Task: estimate the HSE06 result for a (100)-oriented tetragonal GaCd$_2$AgSe$_4$ surface (space group No. 121) (9.0 Å thick film).
Answer: γ$_{surf}$ 0.52 J/m²

Task: estimate the PBEsol result for hexagonal TiNi$_6$Si$_4$ (space group No. 187).
Answer: density of states N(E) averaged over approximately E$_F$ ± 0.4 eV 0.534 states/eV per atom

Task: estimate the r2SCAN result for a (100)-oriented orthorhombic distrontium cerate surface (space group No. 55) (6.1 Å thick film).
Answer: electron affinity 2.56 eV

Q: What does PBEsol give for orthorhombic CdAt$_2$ (space group No. 43)?
A: The V/N is 43.0 A^3/atom.